Crystal	Space group	System	Functional	Result
NbW8	I4/mmm	-	DFT-r2SCAN	volume 16.2 Å^3/atom
M-TaYO4	-	iridium on the tantalum site, substitution level 1/4	DFT (LDA)	total magnetic moment per cell 2 μ_B; maximum local spin moment 1.016 μ_B